First-principles data

At the DD-RSH-CAM with spin-orbit coupling level, Te$_{2}$O$_{5}$ (P2$_{1}$) shows a calculated energy gap of 4.3 eV.
At the r²SCAN level, Na$_{4}$Ba$_{5}$W$_{7}$O$_{28}$ (P2) shows a calculated energy gap of 4.5 eV.